DFT results

We ran r2SCAN+rVV10 on an O atom (in Cl2OV; bonded to V) of the adsorbed product of the step N-H* + VOCl3 → N-VOCl2* + HCl on β-Si3N4 (0001) with surface densities of 6.0 nm⁻² for NH2 and 6.0 nm⁻² for NH (areal coverage of 0.67 per square nanometer) (remark: the product may have lower forms) and found that its bond length d(O-V) is 1.58 Å and its vertical distance above the highest heavy atom of the adsorbate-free surface is 1.8 Å.